First-principles data

Crystal	Symmetry	Theory	Result	measured
TlS2IO8	C2/m	r²SCAN	elastic constant (C44) 5.8 GPa; elastic constant (C55) 6.9 GPa; elastic constant (C66) 4.0 GPa; elastic constant (C15) 2.1 GPa; elastic constant (C25) -4.0 GPa; elastic constant (C35) -1.8 GPa	-
γ-CaP2O6	-	r²SCAN shifted to the HSE06 gap	refractive index at 589 nm (at 21° from c) 1.58; refractive index at 589 nm (at 18° from a) 1.60; refractive index at 589 nm (along b) 1.60	CaP2O6 (phase not stated): refractive index = 1.595 (at 589 nm, in the basal plane, uniaxial form)